DFT results

| Crystal | Functional | Remark | log10 of the forward rate coefficient in s⁻¹ per surface site at 200 °C, for unit coverages of the reactants | log10 of the forward rate coefficient in s⁻¹ per surface site at 300 °C, for unit coverages of the reactants | log10 of the forward rate coefficient in s⁻¹ per surface site at 400 °C, for unit coverages of the reactants | log10 of the site-normalized backward rate constant in s⁻¹ at unit coverages, 300 °C |
|---|---|---|---|---|---|---|
| c-[C(C(C)(CH))CCC(CH₃)(O)CHCH]* + O* → c-[C(C(C)₂)CCC(CH₃)(O)CHCH]* + OH* on Ru(101̄1) | harmonic transition-state theory on rev-vdW-DF2 | this method missed its lab check on barriers | -5.6 | -2.3 | 0.1 | 4.7 |
| the reaction MoO2Cl2* + Al* → MoO2Cl* + AlCl* on Mo(321) | harmonic transition-state theory on rev-vdW-DF2 | this method missed its lab check on barriers; the barrier may be too low, as DFT didn't follow the whole path | 6.6 | 7.8 | 8.6 | 5.7 |